Within rigid-ion Morse (force field), MgZnO2 (P3m1) (+3% biaxial strain in the (0001) plane) (remark: doubtful: it relaxed to a cell whose proportions differ from the given one's by over 8%) is found to have an E_strain of -4.834 meV atom⁻¹ and an average in-plane stress (tensile positive) of -11.07 GPa. Within Tersoff (force field), 3C-CSi (-1% biaxial strain in the (111) plane) is found to have an E_strain of 3.921 meV atom⁻¹ and an average in-plane stress (tensile positive) of -6.350 GPa. PbSnTe2 (P4/mmm, tetragonal) (+1.5% uniaxial strain along [100]) was studied in vdW-DF, where its E_strain equals 1.074 meV atom⁻¹ and its σ_uniaxial (tensile > 0) equals 0.620 GPa. Within PBEsol, Al4As3Sb (Cm) (+4.5% biaxial strain in the (010) plane) is found to have an E_strain of 39.88 meV atom⁻¹ and an average in-plane stress (tensile positive) of 5.572 GPa. orthorhombic tridymite (O2Si) (C2221, orthorhombic) (-0.75% uniaxial strain along [100]) was studied in Tersoff (force field), where its E_strain equals 0.193 meV atom⁻¹ and its σ_uniaxial (tensile > 0) equals -0.533 GPa. Within SevenNet-0 (machine-learned potential), ordered Mg0.2Zn0.8O (R3m, rhombohedral) (+1% biaxial strain in the (0001) plane) is found to have an E_strain of 1.765 meV atom⁻¹ and an average in-plane stress (tensile positive) of 2.268 GPa. Within PBEsol, Ge3N4 (I-43d) (-2.4% uniaxial strain along [110]) is found to have an E_strain of 5.352 meV atom⁻¹ and a σ_uniaxial (tensile > 0) of -6.088 GPa. CoGe2NiSi2 (R-3m, rhombohedral) (+1.12% shear strain between [1-100] and [0001]) was studied in PET-OMat-S (machine-learned potential), where its E_strain equals 0.230 meV atom⁻¹ and its σ_shear equals 0.455 GPa. B2FeNi (Pmn21, orthorhombic) (-1% biaxial strain in the (001) plane) was studied in PET-OMAD-S (machine-learned potential), where its E_strain equals 2.362 meV atom⁻¹ and its average in-plane stress (tensile positive) equals -4.980 GPa. Within rev-vdW-DF2, B2NP (R3m, rhombohedral) (+2.4% uniaxial strain along [0001], other dimensions held) is found to have an E_strain of 9.028 meV atom⁻¹ and a σ_uniaxial (tensile > 0) of 13.23 GPa. PdPt3Sn4Ti4 (P-43m, cubic) (+4.5% shear strain between [110] and [001]) was studied in PET-MAD-S 1.6 (machine-learned potential), where its E_strain equals 7.806 meV atom⁻¹ and its σ_shear equals 2.813 GPa. Within PBEsol, ordered Sn0.5Ge0.5O2 (Cmmm, orthorhombic) (+2.4% uniaxial strain along [010], other dimensions held) is found to have an E_strain of 7.571 meV atom⁻¹ and a σ_uniaxial (tensile > 0) of 9.386 GPa. CdMgO4Zn2 (R3m, rhombohedral) (+1.5% biaxial strain in the (11-20) plane) was studied in MACE-MPA-0+D3(BJ) (machine-learned potential), where its E_strain equals 3.494 meV atom⁻¹ and its average in-plane stress (tensile positive) equals 2.869 GPa. ordered Cd0.2Mg0.8O (I-4m2, tetragonal) (+0.8% biaxial strain in the (001) plane) was studied in r²SCAN, where its E_strain equals 0.376 meV atom⁻¹ and its average in-plane stress (tensile positive) equals 0.640 GPa. AsIn (+1.5% uniaxial strain along [111]) was studied in GFN1-xTB (tight binding), where its E_strain equals 1.002 meV atom⁻¹ and its σ_uniaxial (tensile > 0) equals 0.798 GPa. Within CHGNet 0.3.0 (machine-learned potential), layered Li2MnO3 (C2/m, monoclinic) (-0.8% uniaxial strain along [010]) is found to have an E_strain of 0.233 meV atom⁻¹ and a σ_uniaxial (tensile > 0) of -1.184 GPa. CoRu3 (P-6m2, hexagonal) (+1% biaxial strain in the (0001) plane) was studied in PET-OMat-S (machine-learned potential), where its E_strain equals 4.019 meV atom⁻¹ and its average in-plane stress (tensile positive) equals 4.857 GPa. Within PET-OMat-S (machine-learned potential), ordered Sn0.25Si0.25Ge0.5 (R3m, rhombohedral) (+0.5% biaxial strain in the (10-10) plane) is found to have an E_strain of 0.421 meV atom⁻¹ and an average in-plane stress (tensile positive) of 0.551 GPa. Within PET-MAD-S 1.6 (machine-learned potential), Zr3TiN2 (Pm) (+2.4% biaxial strain in the (010) plane) is found to have an E_strain of 16.95 meV atom⁻¹ and an average in-plane stress (tensile positive) of 7.189 GPa. Within rigid-ion Morse (force field), κ-Al2O3 (+1.2% biaxial strain in the (010) plane) is found to have an E_strain of 3.199 meV atom⁻¹ and an average in-plane stress (tensile positive) of 4.885 GPa. ordered In0.5Al1.5O3 (R3, rhombohedral) (+1.2% biaxial strain in the (0001) plane) was studied in PBEsol, where its E_strain equals 3.852 meV atom⁻¹ and its average in-plane stress (tensile positive) equals 5.714 GPa. Within PBE+D3(BJ), Mo2S6W (Cm, monoclinic) (-0.75% uniaxial strain along [010]) is found to have an E_strain of 0.741 meV atom⁻¹ and a σ_uniaxial (tensile > 0) of -1.726 GPa. YScAlN3 (P3m1) (+2.4% uniaxial strain along [1-100], other dimensions held) was studied in PET-OMAD-S (machine-learned potential), where its E_strain equals 6.977 meV atom⁻¹ and its σ_uniaxial (tensile > 0) equals 8.065 GPa. ordered Sn0.2Si0.8C (R3m, rhombohedral) (+0.75% shear strain between [1-100] and [0001]) was studied in PET-MAD-S 1.6+D3(BJ) (machine-learned potential), where its E_strain equals 0.213 meV atom⁻¹ and its σ_shear equals 0.859 GPa.